Computed values

| formula | system | theory | remark | result |
|---|---|---|---|---|
| the reaction NiCp2* → Ni(Cp)* + (Cp)* on Ni/Si-terminated NiSi(111) precovered with 1.9 (Cp) per nm² | 1.54 nm² cell | optB88-vdW//rev-vdW-DF2 | the same calculation in rev-vdW-DF2 missed its lab check on clean surfaces' barriers; DFT didn't follow the whole path | activation barrier from the adsorbed reactant 1.32 eV |
| the reaction CH3CH* → CH2CH* + H* on Al/Ir-terminated IrAl(110) | - | optB88-vdW//rev-vdW-DF2 | the same calculation in rev-vdW-DF2 missed its lab check | activation barrier from the adsorbed reactant 0.65 eV |
| loss of one O atom from adsorbed N$_{2}$O to the Rh(111) surface, leaving N$_{2}$* and O* | - | RPBE//rev-vdW-DF2 | the reactant is unbound in this method, so this means little | activation barrier from the adsorbed reactant 0.17 eV |
| decomposition of adsorbed CCHCCO to adsorbed CCHC and adsorbed CO on the Ru(10$\bar{1}$5) surface | - | rev-vdW-DF2 | this method missed its lab check | activation barrier from the adsorbed reactant 0.40 eV |
| loss of one O atom from adsorbed HCHO to the Mo(321) surface, leaving CH$_{2}$* and O* | - | optB88-vdW//rev-vdW-DF2 | the same calculation in rev-vdW-DF2 missed its lab check | activation barrier from the adsorbed reactant 0.24 eV; energy of the transition state relative to the gas-phase reactant -2.22 eV |
| dissociation of adsorbed W(CH$_{3}$)$_{5}$ into adsorbed W(CH$_{3}$)$_{4}$ and CH$_{3}$ on the Si-terminated (112) surface of tetragonal WSi$_{2}$ | - | optB88-vdW//rev-vdW-DF2 | the same calculation in rev-vdW-DF2 missed its lab check; further bonds break past the saddle | activation barrier from the adsorbed reactant 0.02 eV |
| the reaction CH3CH* → CH3C* + H* on Mo/N-terminated β-Mo2N(001) | - | RPBE//rev-vdW-DF2 | - | activation barrier from the adsorbed reactant 0.04 eV |
| the reaction chain-C6* → CCCCC* + C* on Al-terminated RuAl(100) | chain-C6: a chain of bare carbon atoms | RPBE//rev-vdW-DF2 | - | activation barrier from the adsorbed reactant 2.04 eV |
| reaction cyclo[CH(Si)CHCHCHCH]* → (Cp)* + Si* on Si-terminated hexagonal MoSi2(10-11) | - | rev-vdW-DF2 | this method missed its lab check | activation barrier from the adsorbed reactant 1.24 eV |
| SiBrCl_ad → SiBr_ad + Cl_ad on TiSi$_{2}$(021) (C49 phase, Si termination, axes b > c > a) | - | r2SCAN+rVV10//rev-vdW-DF2 | the same calculation in rev-vdW-DF2 missed its lab check | activation barrier from the adsorbed reactant 0.59 eV |
| reaction Si2* → 2 Si* on Si-terminated PtSi(011) (axes b < a < c) | - | optB88-vdW//rev-vdW-DF2 | the same calculation in rev-vdW-DF2 missed its lab check | activation barrier from the adsorbed reactant 0.59 eV |
| the reaction SiFI* → SiF* + I* on Si-terminated NbSi2(10-12) | - | rev-vdW-DF2 | this method missed its lab check | activation barrier from the adsorbed reactant 0.08 eV |